{"compound": "FeIr5", "space_group": "Cmmm", "method": "r2SCAN", "elongation of the equilibrium shape": 1.01, "flatness of the equilibrium shape": 1.01, "mean surface energy of the equilibrium shape [J/m²]": 2.58, "formation energy of a 5 nm particle [eV per atom]": 0.229, "sphericity of the equilibrium shape": 0.92}
{"compound": "rhombohedral Mn3Pd5Sn2", "space_group": "R-3m", "system": "(10-17) surface", "method": "r2SCAN", "work function [eV]": 4.27}
{"compound": "tetragonal Sc4NiAg3", "space_group": "P4/mmm", "method": "r2SCAN", "net moment [μB per atom]": 0.00}
{"compound": "tetragonal LaPt3As", "space_group": "P4/nmm", "method": "r2SCAN", "bulk modulus [GPa]": 153}
{"compound": "orthorhombic Ca3Ni6Sb4As2", "space_group": "Immm", "method": "r2SCAN", "density [g/cm³]": 6.52, "energy above competing phases [meV/atom]": 33, "cohesive energy [eV/atom]": 3.93, "states at Fermi level [per eV per atom]": 0.48}
{"compound": "triclinic Ca2Bi10O17", "space_group": "P1", "system": "Po_Bi center", "method": "the study of a defect in HSE06 (with r2SCAN+rVV10's lattice and size correction)", "defect's acceptor level by HSE06, above the valence-band top [eV]": 2.61, "defect's deepest level by HSE06, from the nearer band edge [eV]": 0.97, "dopant donor level below the conduction-band bottom, by HSE06 [eV]": 0.97}
{"compound": "orthorhombic NaBa2O", "space_group": "Cmme", "system": "(001) surface", "method": "r2SCAN", "adsorption energy of whole NH3 in r2SCAN [eV]": -0.54}
{"compound": "rhombohedral SnGe7Te8", "space_group": "R3m", "method": "HSE06 with spin-orbit coupling where it matters, at 300 K", "density-of-states mass of the holes in HSE06 [mₑ]": 0.33}
{"compound": "monoclinic Cu2SiTe3", "space_group": "Cc", "method": "r2SCAN+rVV10", "shear modulus [GPa]": 29, "Young's modulus [GPa]": 75}
{"compound": "monoclinic Y4Mg3Rh2", "space_group": "P2/m", "method": "r2SCAN", "adsorption energy of H by r2SCAN [eV]": -0.94, "adsorption energy of CH3 by r2SCAN [eV]": -0.15, "adsorption energy of H less that of CH3 by r2SCAN [eV]": -0.79}
{"compound": "triclinic Pb15NbTe24", "space_group": "P1", "method": "HSE06", "calculated band gap [eV]": 0.64}
{"compound": "antiperovskite Ca3PbO", "space_group": "Pm-3m", "system": "(100) surface", "method": "r2SCAN", "remark": "may be polar", "surface energy [J/m²]": 1.03}